DFT results

Task: estimate the GGA-PBEsol result for In₃NSb₂ [I-4m2].
Answer: density of states within about 0.2 eV of the Fermi level 0.345 states/eV per atom

Q: What does AM05 give for intermetallic Mg₃Rh₂Au [Cmmm]?
A: The density of states within about 0.2 eV of the Fermi level is 0.243 states/eV per atom.

Task: estimate the OFR2 result for CrB-type YSi [Cmcm] (-0.8% uniaxial strain along [100]).
Answer: density of states within about 0.2 eV of the Fermi level 0.514 states/eV per atom, mean Fermi velocity 4.451 10⁵ m/s, energy relative to the unstrained cell 0.750 meV/atom and uniaxial stress, positive in tension -1.180 GPa

Q: What does LDA give for intermetallic Al₅Ni [P4/mmm]?
A: The density of states within about 0.2 eV of the Fermi level is 0.397 states/eV per atom.

Q: What does SCAN give for intermetallic Ru₂PtAl₃ [Cmmm]?
A: The density of states within about 0.2 eV of the Fermi level is 0.244 states/eV per atom.

Task: estimate the MS-PBEl result for Cu₂HgSnSe₃Te [Cm] (-1.5% biaxial strain in the (010) plane).
Answer: density of states within about 0.2 eV of the Fermi level 0.081 states/eV per atom

Task: estimate the HSE result for intermetallic MoRuNi₂ [I4/mmm].
Answer: density of states within about 0.2 eV of the Fermi level 0.844 states/eV per atom and mean Fermi velocity 3.896 10⁵ m/s

Q: What does vdW-DF2 give for intermetallic Y₅In [P4/mmm]?
A: The density of states within about 0.2 eV of the Fermi level is 1.367 states/eV per atom.

Task: estimate the SCAN result for manganese silicide (MnSi₂) [Fm-3m].
Answer: density of states within about 0.2 eV of the Fermi level 0.441 states/eV per atom, mean Fermi velocity 6.164 10⁵ m/s, spin polarisation near the Fermi level -26.39 % and largest spin moment on one atom 2.063 μB

Task: estimate the r²SCAN result for InTeS [Cmcm] (at 1.5 GPa).
Answer: density of states within about 0.2 eV of the Fermi level 0.199 states/eV per atom

Q: What does GGA-PBEsol give for intermetallic CaYIr₂ [P4/mmm]?
A: The density of states within about 0.2 eV of the Fermi level is 0.484 states/eV per atom, the shear modulus (Hill average) is 41.08 GPa, the Young's modulus (Hill average) is 109.7 GPa, the elastic constant C11 is 150.2 GPa, the elastic constant C12 is 93.45 GPa and the elastic constant C13 is 95.76 GPa.

Q: What does GGA-PBEsol give for zirconium ruthenium silicide (ZrRu₄Si₃) [P4/mmm]?
A: The density of states within about 0.2 eV of the Fermi level is 0.228 states/eV per atom, the shear modulus (Hill average) is 99.73 GPa, the Young's modulus (Hill average) is 264.8 GPa, the elastic constant C11 is 395.8 GPa, the elastic constant C12 is 198.4 GPa and the elastic constant C13 is 180.7 GPa.

Q: What does LDA give for Zr3Rh2NiGa3 [P-62m]?
A: The density of states within about 0.2 eV of the Fermi level is 0.559 states/eV per atom.

Q: What does MS-PBEl give for intermetallic Sr₂RuGa [R3m] (+1.5% biaxial strain in the (0001) plane)?
A: The density of states within about 0.2 eV of the Fermi level is 0.826 states/eV per atom, the mean Fermi velocity is 3.674 10⁵ m/s, the energy relative to the unstrained cell is 4.435 meV/atom and the mean in-plane stress, positive in tension is 1.397 GPa.

Q: What does HSE06+D3(BJ) give for TiSTe [P-6m2] (at 6 GPa)?
A: The density of states within about 0.2 eV of the Fermi level is 0.502 states/eV per atom, the spin polarisation near the Fermi level is 25.76 % and the largest spin moment on one atom is 0.118 μB.

Q: What does GGA-PBEsol give for V2Ta [P-3m1] (on the lattice of V2W)?
A: The density of states within about 0.2 eV of the Fermi level is 1.473 states/eV per atom, the mean Fermi velocity is 3.121 10⁵ m/s, the Drude plasma energy (mean over directions) is 6.889 eV, the Drude plasma energy (in the basal plane) is 6.657 eV, the Drude plasma energy (along c) is 7.330 eV and the resistivity times mean free path, ρλ (mean over directions) is 4.549 10⁻¹⁶ Ω m².

Q: What does r2SCAN+D3(BJ)-ATM give for intermetallic Ba₂Pt₂Zn [Immm]?
A: The density of states within about 0.2 eV of the Fermi level is 0.572 states/eV per atom.

Q: What does SCAN give for GaAl2N2P [P3m1] (-0.75% uniaxial strain along [11-20])?
A: The density of states within about 0.2 eV of the Fermi level is 0.061 states/eV per atom.

Q: What does HSE give for ordered Hf₀.₇₅Zr₀.₂₅C [Pmmm]?
A: The density of states within about 0.2 eV of the Fermi level is 0.091 states/eV per atom.

Q: What does MS1 give for intermetallic Pd₄CuAl₃ [P4/mmm]?
A: The density of states within about 0.2 eV of the Fermi level is 0.353 states/eV per atom.

Q: What does LDA give for hafnium zirconium niobium nitride (HfZrNbN₂) [R3m]?
A: The density of states within about 0.2 eV of the Fermi level is 0.351 states/eV per atom.

Q: What does LDA give for TiV₂S₄Se₂ [P-3m1] (on the lattice of TiSn2S4Se2)?
A: The density of states within about 0.2 eV of the Fermi level is 0.828 states/eV per atom, the spin polarisation near the Fermi level is 76.49 % and the largest spin moment on one atom is 1.242 μB.

Task: estimate the optB88-vdW result for strontium silver gallium nitride (SrAgGaN) [P4/nmm].
Answer: density of states within about 0.2 eV of the Fermi level 0.268 states/eV per atom

Q: What does MS1 give for Sb₂AlAs₃ [P-3m1]?
A: The density of states within about 0.2 eV of the Fermi level is 0.373 states/eV per atom.